Crystal & Symmetry & Theory & Remark & Energy of formation [eV/atom] \\
\hline
rhombohedral PdCoRu₂Si₈ & R-3m & r²SCAN & doubtful: it includes the strain energy of another functional's geometry & -0.28 \\
hexagonal In₂TlNaC₂ & P-6m2 & GGA-PBEsol & - & 0.85 \\
hexagonal LiAgLa & P-6m2 & vdW-DF & - & -0.19 \\
trigonal GeSiCSn & P3m1 & SevenNet-l3i5 (machine-learned potential) & - & 0.36 \\
hexagonal Cu₅Cd & P6/mmm & GGA-PBE & - & 0.07 \\
RbSn2Sb3O12 & R-3 & MACE-MPA-0 (machine-learned potential) & - & -1.51 \\
VHfSSe3 & P3m1 & LDA & doubtful: it includes the strain energy of another functional's geometry & -1.06 \\
rhombohedral Nb₅TiN₆ & R32 & PW91 & doubtful: it includes the strain energy of another functional's geometry & -1.46 \\